Computed values

zincblende SiC, Mn interstitial | hybrid DFT (HSE06) | nearest-neighbor Mn-C distance (charge state 0) 1.91 angstrom